Computed values

r²SCAN gives a neutral Hf-on-Ti antisite defect (Hf_{Ti}) (next to 6 N) in Hf2TiCN2 in P3m1 (36-atom cell, from the pure elements) (remark: doubtful: it includes the strain energy of another functional's geometry) a formation energy of -0.3 eV.
LDA predicts that a neutral In monovacancy (V_{In}) (site 1 of 2) in indium monosulfide (InS) in R3m (28-atom cell, S-rich) (remark: doubtful: it includes the strain energy of another functional's geometry) has a formation energy of 1.6 eV.